Crystal  Symmetry  Case  Theory  Remark  Result  experimental value
GaAl3O6  R3  -2.4% biaxial strain in the (0001) plane  GGA-PBE  -  atomic volume 8.8 Å3/atom  -
BaSe  Fm3̄m  in the unit cell of SrSe  r²SCAN  -  calculated VBM–CBM gap 2.05 eV  unstrained BaSe (NaCl structure, Fm-3m): band gap 3.42 eV (2 K, indirect, X-Gamma)
27R-SiC  -  biaxially strained by +1% in the (0001) plane  GGA-PBEsol  -  calculated VBM–CBM gap 1.87 eV  unstrained SiC (4H, P63mc): band gap 3.26 eV (below 5 K)
GaAlBi₂  P4̄m2  -  GGA-PBE  -  bulk modulus B 37 GPa  -
CoCd₃O₄  Pm  -  DFT-LDA  doubtful: it includes the strain energy of another functional's geometry  formation energy -1.09 eV atom⁻¹  -
MoNi₂Al  Fm3̄m  -  r²SCAN  -  elastic constant C44 109.7 GPa; Poisson's ratio (Voigt–Reuss–Hill average) 0.389  -
Hf₃Ti₂Ge₃  P6₃/mcm  -  PET-OMat-S (machine-learned potential)  -  elastic constant C44 73.05 GPa  -
In3GaSbAs3  Pmm2  -1% biaxial strain in the (001) plane  r²SCAN  -  strain energy per atom 1.548 meV/atom; direction-averaged in-plane stress σ_ip (positive for tension) -0.849 GPa  -